Simulation summary

compound & space group & system & method & remark & result & observed \\
\hline
In2BiSbSe4 & P2/m & - & GGA-PBEsol & - & bulk modulus 45 GPa & - \\
Sn3Pb5 intermetallic & P-43m & - & vdW-DF-cx & - & electronic density of states near the Fermi level (within about 0.2 eV) 0.198 states/eV per atom & - \\
Au3Mn2 intermetallic & I4/mmm & - & HSE12 & not the ground state & volume 17.2 A^3/atom & - \\
ferroelectric LiNbO3 & R3c & -1% biaxial strain in the (0001) plane & HSE06 & - & calculated Eg (direct) 5.128 eV & unstrained LiNbO3 (R3c): smallest direct gap = 4.0 eV (single crystal, 298 K, direct transition) \\